Calculated properties

Compound; Space group; Theory; Average electron effective mass [mₑ]
InAlSe3; C2/m, monoclinic; mTASK; 0.70
Ca2SnTe3; P-3m1, trigonal; optB88-vdW; 0.23
BaCa2O3; Immm; LDA; 0.57
TiAuIn; F-43m, cubic; PBEsol; 0.55